Task: estimate the HSE06 hybrid DFT result for cubic AgAuCl6Cs2 in No. 225 (r2SCAN structure) (remark: without dispersion, so weakly bound layers or chains may lie too far apart).
Answer: ballistic conductance per unit area across the (001) plane 0.176 ×10¹⁵ S/m², ballistic conductance per unit area across the (110) plane 0.200 ×10¹⁵ S/m² and ballistic conductance per unit area across the (111) plane 0.200 ×10¹⁵ S/m²

Q: What does RPBE//rev-vdW-DF2 give for molybdenum growth via MoO2I2(gas) + 3/2 HCHO(gas) → Mo(solid) + 3/2 CO2(gas) + 1/2 H2O(gas) + 2 HI(gas) (remark: this method missed its lab check, putting depositions too far uphill)?
A: The electronic energy of reaction is 0.30 eV, the free energy of reaction, ΔGr, at 200 °C and a partial pressure of 1 bar for each gas is -0.57 eV, the free energy of reaction, ΔGr, at 300 °C and a partial pressure of 1 bar for each gas is -0.73 eV and the free energy of reaction, ΔGr, at 400 °C and a partial pressure of 1 bar for each gas is -0.89 eV.

Task: estimate the r²SCAN+rVV10 result for a Mo atom (bonded to O and 4 Cl, and to O of the surface) of intact adsorbed MoOCl4 on (101) surface of α-cristobalite SiO2 with a single-silanol density of 4.9 nm⁻² (coverage 0.61 per nm²).
Answer: d(Mo–O) 1.65 angstrom, d_min(Mo–Cl) 2.29 angstrom, largest bond length d(Mo–Cl) 2.34 angstrom, Mo–O bond length to the surface 2.47 angstrom and vertical distance above the highest heavy atom of the adsorbate-free surface 2.0 angstrom

Q: What does DD-RSH-CAM give for a P interstitial in cubic Dy2O3 in No. 206 (remark: a lower state may be missing; this method missed its lab check)?
A: The highest stable charge state is 5 e and the lowest stable charge state q is -3 e.

Q: What does r²SCAN with HSE06 band edges give for Cl substituting for N in orthorhombic CN4Si2 in No. 41 (on the 8b site with 1 C neighbours at a mean 1.21 Å) (remark: a further charge may be stable)?
A: The highest stable charge state is 2 e and the lowest stable charge state q is 0.00 e.

Task: estimate the r²SCAN ΔSCF result for an In atom (neighbours O at 2.12, 2.16, 2.16, 2.19, 2.29 and 2.39 Å; nearest metal Ga at 3.13 Å; 2.61 Å from the defect) at interstitial H (charge +1; as a hydroxyl; nearest metals In at 2.4 Å, In at 2.6 Å, In at 2.7 Å, In at 2.7 Å and Ga at 2.9 Å) in a-InGaO (In:Ga = 2:1) (remark: not checked against measurements; a learned potential made the glass; without the cell's charged background, about 0.2 eV higher per unit of positive charge).
Answer: In 3d core-level binding energy shift relative to the In average in the defect-free film 0.31 eV

Task: estimate the B2GP-PLYP-D3(BJ)//ωB97X-D3(BJ) result for the gas-phase dissociation HNSi → SiN + H (parent molecule: iminosilylene) (remark: not checked against measurements).
Answer: D_0 5.54 eV

Q: What does HSE06 hybrid DFT give for silicon dangling bond with two Si neighbors and one O neighbor, near the interface between Si(001) and Al2O3 (0.6 Å into the Si from interface 1, the upper (001) face of Si against Al2O3) (remark: one site in one model; this method missed its lab check)?
A: The isotropic hyperfine coupling constant A_iso of the 29Si nucleus with the most spin density, charge state 0 is -462.4 MHz.

Task: estimate the r²SCAN+rVV10 result for Sr-doped tetragonal (P42/nmc) Hf0.25Zr0.75O2 with Sr on 3.12% of cation sites and compensating vacancies on 1.56% of O sites (stress-free, one quasi-random Zr24Hf7SrO63 cell) (remark: the tetragonal cell is distorted, and is tetragonal only on average).
Answer: average transverse effective charge Z*T of Sr 2.61 e, average transverse effective charge Z*T of Zr 5.40 e, average transverse effective charge Z*T of Hf 5.28 e and average transverse effective charge Z*T of O -2.69 e

Task: estimate the r²SCAN ΔSCF on r²SCAN+rVV10 geometries result for a C atom (bonded to H, 2 C and Ru, and to Ru of the surface; one of 2 alike) of intact adsorbed RuCp2 on clean RuAl(110) slab (coverage 1.00 per nm²) (remark: not checked against measurements; at best metastable, as a reacted form is lower).
Answer: C 1s core-level shift relative to C bonded to H, 2 C and Ru in gas-phase RuCp2 (adsorbate-free surface's work function added) -0.47 eV, initial-state part of the C 1s shift (relative to C bonded to H, 2 C and Ru in gaseous RuCp2, after adding the adsorbate-free surface's work function) 1.70 eV and final-state (screening) part of the C 1s shift (relative to C bonded to H, 2 C and Ru in gaseous RuCp2, after adding the adsorbate-free surface's work function) -2.17 eV

Q: What does HSE06//r²SCAN+rVV10 give for the removal of one surface atom as AlCl3(g) on initially bare AlN(10-10), after adsorbing 4.3 Cl per nm² (0.93 nm² cell) (remark: not checked against measurements; a rebuilt layer, which a real surface needn't reach; an upper bound)?
A: The lowest removal energy found among the sites, with any ligands supplied by the surface is 6.38 eV.

Task: estimate the a collision-limit estimate on ωB97M-V//PBE0-D3(BJ) result for the gas-phase reaction SiMe2(NH2)2 → SiMe2(NH2) + NH2 (remark: not checked against measurements).
Answer: log10 of the upper limit to the high-pressure-limit rate constant (s⁻¹) at 200 °C -32.6, log10 of the upper limit to the high-pressure-limit rate constant (s⁻¹) at 300 °C -23.7 and log10 of the upper limit to the high-pressure-limit rate constant (s⁻¹) at 400 °C -17.5

Task: estimate the r²SCAN on HSE06 geometries result for the complex formed by a vacancy on the Ga sublattice and a F interstitial in GaN (charge +1, spin 3/2, about C3v symmetry, nucleus: Ga with 4 N at 1.92 to 1.94 Å, 1.92 Å from the atom with the most spin, mean of 6 alike) (remark: a state with opposed spins is lower; the ground state is unsure).
Answer: e²qQ/h for ⁶⁹Ga 9.35 MHz and net unpaired spin inside the atomic Voronoi polyhedron -0.007 electrons

Q: What does HSE06 on r²SCAN geometries give for an In atom (neighbours O at 2.05, 2.09, 2.13, 2.18 and 2.39 Å; nearest metal Ga at 3.14 Å; 2.39 Å from the defect) at an O vacancy (charge +1; the missing O was bonded to 2 In, 1 Ga and 1 Zn; nearest metals In at 1.9 Å, Zn at 2.2 Å, In at 2.4 Å, Ga at 2.6 Å and Ga at 3.7 Å) in a-In–Ga–Zn–O with cation ratio In:Ga:Zn = 2:3:1 (remark: a learned potential made the glass; it may ionize in a larger cell; this form is never the stable one in HSE06)?
A: The integrated s spin density within the atom's PAW sphere is 0.003 electrons, the p-orbital spin population in the atom's PAW sphere is 0.000 electrons and the net spin of d character in the atom's projector augmented-wave sphere is 0.000 electrons.

Task: estimate the transition-state theory on r²SCAN+rVV10 result for the reaction O-H* + Ru(EtCp)2 → O-Ru(EtCp)* + EtCpH (Ru(EtCp)2 = bis(ethylcyclopentadienyl)ruthenium) at a full inhibitor layer of trimethoxy(propyl)silane (bound by Si(nPr)(OMe)3 + H* → SiC5H13O2* + CH4O; 2.5 per nm²), less one molecule per cell, on amorphous HfO2 with 6.7 OH per nm² (1.19 nm² cell, gas at 10 Pa) (remark: not checked against measurements; a surface atom is drawn up, over an unknown barrier; one patch of a glass that a learned potential made; the separated products may be too high; with estimated vibrations).
Answer: −kB d ln k_des/d(1/T) of the gaseous product at 250 °C 1.38 eV, log10(A_des / s⁻¹) for the gaseous product at 250 °C 18.7 and common logarithm of k_des in s⁻¹ for the volatile product at 250 °C 5.4

Task: estimate the r2SCAN meta-GGA result for Ti on a lattice site in cubic W in No. 229.
Answer: Bader charge on Ti 1.28 e, μ(Ti) 0.0 μB, relaxation volume ΔV_rel -0.2 Å³ and minimum Ti-W distance 2.75 angstrom

Q: What does DFT (PBEsol) give for vacancies created by randomly removing Ni atoms in cubic Ni3Si in No. 221 (5.8 per 100 lattice sites, or 8% of the Ni sites)?
A: The typical nearest-neighbour Si–Si separation is 3.39 angstrom, the typical separation of Si from its nearest Ni neighbour is 2.38 angstrom and the typical nearest-neighbour Ni–Ni separation is 2.41 angstrom.

Task: estimate the r²SCAN ΔSCF on r²SCAN+rVV10 geometries result for an N atom (in C6H6N; bonded to H and C, and to Ti of the surface) of the adsorbed product of the step OH* + aniline → NHPh* + H2O on surface-hydroxylated anatase TiO2(001) (4.7 OH_t/nm²) (coverage 0.78 per nm²) (remark: not checked against measurements; the real surface's full reconstruction is left out; the product may have lower forms).
Answer: ΔEB(N 1s) relative to N bound to 2 H and C in aniline vapor -2.31 eV, initial-state part of the N 1s shift (relative to N bonded to 2 H and C in gaseous aniline) 0.20 eV and final-state (screening) part of the N 1s shift (relative to N bonded to 2 H and C in gaseous aniline) -2.51 eV

Task: estimate the HISS result for a near-interface Si dangling bond with two C and one N back-bonds at nitrided SiO2 on 4H-SiC(11-20) (0.6 Å into the 4H-SiC from interface 1, total charge 0, reaction: Si-F + H2O → Si-OH + HF) (remark: one path at one site in one model; an end point may not be fully relaxed; not checked against measurements).
Answer: EFS relative to isolated neutral passivated site + H2O(g) 1.28 eV

Task: estimate the rev-vdW-DF2 result for SiBr3Cl adspecies on the Si termination of C54 TiSi2(111) (remark: this method missed its lab check on binding energies).
Answer: Gibbs adsorption energy within the harmonic approximation at 200 °C and 10 Pa 0.84 eV, Gibbs adsorption energy within the harmonic approximation at 300 °C and 10 Pa 1.10 eV and Gibbs adsorption energy within the harmonic approximation at 400 °C and 10 Pa 1.35 eV

Task: estimate the ωB97M-V//PBE0-D3(BJ) result for the gas-phase reaction CrCp(CO)2(NO) → CrCp(CO)(NO) + CO (remark: this method missed its lab check; unsure, as CCSD(T) disagrees; spin-contaminated; a ground state's spin is unsure).
Answer: enthalpy of bond dissociation at 298 K 115.2 kJ/mol, ΔG (298 K, 1 bar) 63 kJ/mol, ΔG (500 K, 1 bar) 27 kJ/mol and ΔG (700 K, 1 bar) -9 kJ/mol

Q: What does harmonic transition-state theory on r²SCAN+rVV10//rev-vdW-DF2 give for the reaction Ni(iPr-dad)2* → Ni(CH3CH(CH3)NCHCHNC(CH3)CH3)(iPr-dad)* + H* on Al/Ni-terminated NiAl(110) precovered with 12.2 Al per nm² (1.64 nm² cell, iPr-dad: 1,4-diisopropyl-1,4-diazabutadiene) (remark: the same calculation in rev-vdW-DF2 missed its lab check on clean surfaces' barriers; may be too fast, as any rise to the separated fragments isn't counted)?
A: The log10 of the forward rate constant in s⁻¹ at 200 °C is 10.0, the log10 of the forward rate constant in s⁻¹ at 300 °C is 10.4, the log10 of the forward rate constant in s⁻¹ at 400 °C is 10.7 and the log10 of the probability of reaction per surface impingement from the gas at 300 °C is 0.0.

Q: What does RPBE give for an Ag-vacancy complex in Cu (in the lowest form on its migration path) (remark: the same calculation in PBEsol missed its lab check)?
A: The algebraically smallest eigenvalue of Pij, the elastic dipole tensor (positive if the crystal expands) is 0.6 eV, the P2, elastic dipole tensor eigenvalue with P1 ≤ P2 ≤ P3 (positive for expansion) is 2.4 eV and the P1 (elastic dipole principal values ordered P1 ≥ P2 ≥ P3, positive for dilatation of the crystal) is 2.7 eV.

Task: estimate the r²SCAN+rVV10//rev-vdW-DF2 result for the reaction SiHN(CH3)2* → SiN(CH3)2* + H* on Si-terminated NiSi2(111) (remark: not checked against measurements).
Answer: ΔEr (each adsorbed species calculated separately) -0.15 eV

Task: estimate the r2SCAN meta-GGA result for an O atom (bonded to 1 In, 1 Ga and 1 Zn; 3.48 Å from the defect) at an O vacancy (charge 0; the missing O was bonded to 2 Ga and 2 Zn; nearest metals Ga at 1.5 Å, Ga at 1.6 Å, Zn at 2.5 Å, Zn at 3.3 Å and Zn at 3.6 Å) in low-density amorphous InGaZnO4 (5.24 g/cm³) (remark: not checked against measurements; a learned potential made the glass; with the core hole its sign may differ).
Answer: initial-state O 1s core-level shift (CLS) from the mean O binding energy in the defect-free film -0.45 eV and O 1s BE shift (initial state only, same atom, defective minus pristine) -0.11 eV

Task: estimate the RPBE-D3//r²SCAN+rVV10 result for ZnEt2 adsorbed on bare Cu2O(111) (coverage 0.81 per nm², intact) (remark: not checked against measurements; at best metastable, as a reacted form is lower in r2SCAN+rVV10).
Answer: Ead (negative values indicate attraction to the surface) -1.82 eV

Q: What does PBE0-D3(BJ)/SMD//B3LYP-D4 with 12 explicit outer waters give for the reaction [Cu(C2H7NO)(H2O)4]²⁺ + C2H7NO ⇌ [Cu(C2H7NO)2(H2O)2]²⁺ + 2 H2O in aqueous solution (ligand, in any protonation state: ethanolamine) (remark: the same calculation in ωB97M-V/SMD missed its lab check; the method's mean absolute error on like measurements is 2.2 log units)?
A: The log10 K_assoc at T = 25 °C is 6.6.

Task: estimate the r²SCAN+rVV10 result for a 3-atom Co cluster on Si(111), with one H on each top Si atom (lowest form found, including any reaction with the surface) (remark: this method missed its lab check; it reacts with the surface, and a lower structure may well be missing; the reference is hcp Co, though this method puts fcc lower).
Answer: energy per atom above the bulk-metal reference 1.35 eV

Q: What does r2SCAN meta-GGA give for the complex formed by C substituting for Al and C substituting for O in sapphire (Al2O3) (charge -3, C1 symmetry, atom: one of the defect's two C, with 1 C and 3 Al as neighbours)?
A: The Einstein frequency along the stiffest axis (all other atoms fixed) is 1426 cm-1, the Einstein-oscillator wavenumber ν̃_E for one atom vibrating along its second-stiffest axis in an otherwise rigid lattice is 638 cm-1 and the Einstein wavenumber along the softest principal axis (all other atoms fixed) is 533 cm-1.

Task: estimate the optB88-vdW//rev-vdW-DF2 result for the fragmentation of surface-bound MoO2(NH3)Cl2 into surface-bound MoO2Cl2 and NH3 on the (001) face of beta-Mo2N terminated by molybdenum and nitrogen (remark: this method puts whole depositions too far uphill; the program warned about an electronic state).
Answer: ΔEr (each adsorbed species calculated separately) -0.16 eV

Task: estimate the PBE0-D3(BJ) result for gaseous [LaMe3]2.
Answer: electric dipole moment 0.01 D, HOMO level -5.75 eV, computed frontier orbital energy gap 4.81 eV, zero-point vibrational energy (ZPVE) 527.9 kJ/mol, standard-state entropy at 298 K 623 J/(mol K) and strongest IR band position (harmonic) 370 cm-1

Q: What does CCSD(T)//ωB97X-D3(BJ) give for the gas-phase bond fission of Si2H5Cl yielding Si2H5 + Cl (parent molecule: chlorodisilane) (remark: not checked against measurements)?
A: The D_0 is 4.48 eV.